When Sc3Hf2N5 (#139) is calculated with r2SCAN meta-GGA, the K0 is 243 GPa.
We ran r2SCAN+rVV10 on TlIn7P8 (Fmm2) and found that its heat of formation is -0.3 eV per atom.
When LiRu (P-3m1) is calculated with r2SCAN meta-GGA, the net magnetic moment μ is 0.0 μB per atom.
We ran r2SCAN+rVV10 on CsTi18Ru2Bi8O (P-3m1) and found that its volumetric mass density is 7.60 g/cc, its energy relative to the most stable decomposition products is 118 meV per atom, its E_coh is 4.61 eV per atom and its DOS(EF) is 0.76 per eV per atom.
We ran r2SCAN meta-GGA on a (0001)-oriented Ti5Nb4Pt6B18 surface (#164) and found that its surface energy σ is 1.5 J m⁻².
We ran DD-RSH-CAM with spin-orbit coupling on BiAlO3 (Pmc21) and found that its computed difference between the lowest direct and fundamental band gaps (E_dir − Eg) in DD-RSH-CAM is 0.41 eV.
When Tl2HfO3 (#62) is calculated with r2SCAN meta-GGA, the heat of formation is -2.2 eV per atom.
We ran r2SCAN+rVV10 on CuAlTe2 (#14) and found that its K0 is 36 GPa.
We ran r2SCAN+rVV10 on K2Sn2O3 (R32) and found that its rigidity modulus is 23 GPa and its Young's modulus is 56 GPa.
When Cd4Zn12S15 (#217) is calculated with r2SCAN+rVV10, the computed direct gap Eg^dir is 2.80 eV.
We ran r2SCAN+rVV10 on the (111) surface of Sc2NiGe6 (C2/m) (no spin) and found that its electron work function is 4.5 eV.
We ran r2SCAN meta-GGA on ScNbC2 (R-3m) and found that its computed band gap is 0.0 eV.
We ran r2SCAN meta-GGA on RbCdAs (#194) and found that its heat of formation is -0.5 eV per atom.
When the (010) surface of WSiS4 (Pca21) (against: water) is calculated with band alignment (HSE06, as a correction to r2SCAN+rVV10), the HER driving force of conduction-band electrons at pH 7 from HSE06 is 0.45 eV, the depth of the valence band edge below the water oxidation level at pH 7 with the HSE06 hybrid functional is 0.77 eV and the minimum HSE06 band-edge margin of the lowest-energy surface for straddling the water redox potentials at neutral pH is 0.45 eV.
We ran r2SCAN meta-GGA on NaW2O5(AsO4) (#19) and found that its net magnetic moment μ is 0.0 μB per atom.
When LaNb3O9 (#165) is calculated with r2SCAN meta-GGA, the V/N is 14 Å³/atom.
When a (112)-oriented LiPt2Al surface (#123) is calculated with r2SCAN meta-GGA, the electron work function is 4.2 eV.
We ran r2SCAN meta-GGA on Zr2Sn2SbTe (#129) and found that its heat of formation is -0.7 eV per atom.
When GeSb4Te4 (#164) is calculated with r2SCAN+D4 (remark: without spin-orbit coupling), the computed band gap is 0.0 eV.
Experimentally, SiC (α, P63mc) has an electron mass of 0.6 m_e (averaged effective mass). We ran r2SCAN meta-GGA on SiC (#36) and found that its conduction-band density of states effective mass is 0.66 mₑ, its m*_DOS,h is 1.00 mₑ, its closest approach in energy of the next band to the lowest conduction band in the vicinity of the CBM is 0.15 eV, its m*e along the lightest axis is 0.30 mₑ, its largest principal value of the conduction-band effective mass tensor is 0.52 mₑ and its abs(Ec↑ − Ec↓) is 0.00 eV.
When NaPb2NdTi4O12 (#6) is calculated with r2SCAN meta-GGA (remark: 4f moments left out), the net magnetic moment μ is 0.0 μB per atom.
When CaScO2 (R-3m) is calculated with r2SCAN meta-GGA, the V/N is 12 Å³/atom.
We ran r2SCAN+rVV10 on Ba5Ru2O9I2 (#166) and found that its maximum local magnetic moment is 1.39 μ_B, its magnetization is 0.00 T and its energy change from FM to the most stable non-FM ordering is -81 meV per magnetic atom.
We ran QSGW with the vertex on Zn2SnSiAs4 (#82) and found that its quasiparticle band gap from QSGW including vertex corrections is 1.52 eV and its minimum direct band gap from QSGW with vertex corrections is 1.52 eV.